Calculated properties

HSE gives a Cd_Au center in AuCsNH3 in C2/c (substituted fraction x = 1/8) (remark: doubtful) a calculated width of the largest electronic gap close to EF of 0.428 eV, a net spin magnetic moment per cell of 0.500 μB and a maximum spin magnetic moment on a single atom of 0.026 μB.
optB86b-vdW gives AuAsTe(100) surface in C2/m (11.9 Å thick layer) an E_vac − EF of 4.76 eV.
r²SCAN gives a neutral Vac_Sr center in Bi2Sn3PdSr3 in P31m (27-atom supercell, elemental reference states) (remark: doubtful) a formation energy E_f of 2.57 eV.
GGA-PBEsol predicts that Ni2WSi3 in Pmc2_1 has an atomic volume of 12.7 Å³/atom.
r²SCAN predicts that a Cr_Mo center in MoHfO4 in I4_1/amd (substituted fraction x = 1/4) has a cell length a of 4.970 Å, a lattice parameter c of 9.941 Å, a ⟨d⟩ from the doped site to its 8 NNs of 2.111 Å and a per-atom volume change ΔV/V0 of -1.492 %.
LDA predicts that a neutral Vac_Sc center (site 2 of 3) in InSc5N6 in Pmmm (calculated in a cell of 48 atoms) (remark: doubtful: the moment doesn't fit the electron count, so bands are partly filled on this k-mesh) has a net spin magnetic moment per cell of 0.609 μB and a maximum spin magnetic moment on a single atom of 0.101 μB.
optPBE-vdW gives a Pd_Si center in cubic trivanadium silicide (substituted fraction x = 1/8) a density of states N(E) averaged over approximately EF ± 0.4 eV of 1.188 states/eV per atom.
PET-OMat-S (machine-learned potential) predicts that a Ge_S center (site 1 of 3) in 6H-zinc sulfide (substituted fraction x = 1/24) has a ΔE_sub of 3.87 eV.
GGA-PBEsol gives AgMgCa2Sr2 in P-1 a formation enthalpy of -0.09 eV/atom.
optPBE-vdW gives Cu3SrO4 in P4/mmm a density of states N(E) averaged over approximately EF ± 0.4 eV of 0.308 states/eV per atom, a spin polarization P close to the Fermi level of 21.03 % and a maximum spin magnetic moment on a single atom of 0.417 μB.
GGA-PBEsol predicts that Sn3Ge2C3 in R3m has an atomic volume of 17.5 Å³/atom.
r2SCAN+SOC gives NbTaHf(11-20) surface in P3m1 (11.7 Å thick layer) a density of states N(E) averaged over approximately EF ± 0.2 eV of 1.335 states/eV per atom.
HSE gives Cu8Ni4In3Sn in I4mm a calculated energy band gap of 0.00 eV.
r²SCAN gives the (100) surface of La2Rh2In3 in C2/m (14.1 Å film) an E_vac − EF of 3.29 eV.
GGA-PBEsol predicts that the (010) surface of Co6Ga5Ge in Cmmm (18.1 Å film) has a magnetic moment of 0.06 Bohr magnetons per atom.
GGA-PBEsol predicts that a Sr_Ba center (next to 6 Ba, 3 Pt and 4 Si) in PtBa2Si in Amm2 (substituted fraction x = 1/16) has a density of states N(E) averaged over approximately EF ± 0.4 eV of 0.633 states/eV per atom.